DFT results

| Compound | System | Functional | Remark | NQCC C_Q for ¹⁷O [MHz] | EFG asymmetry parameter η |
|---|---|---|---|---|---|
| a-InGaZnO4 obtained at a quenching rate of 270 K ps⁻¹ | O atom (of a hydroxyl; neighbours Ga at 1.86 Å (which has 4 O), In at 2.20 Å (5 O); H at 0.967 Å; 0.97 Å from the defect) at interstitial H (charge -1; as a hydroxyl; nearest metals Ga at 2.5 Å, In at 2.7 Å, Zn at 3.0 Å, In at 3.4 Å and In at 3.5 Å) | HSE06 on r²SCAN geometries | such values missed their lab check; a learned potential made the glass; it may ionize in a larger cell; metals trap two of the electrons, and in HSE06 such forms are almost never as stable as charge +1; the sign means little, as η is near 1 | 7.20 | 0.93 |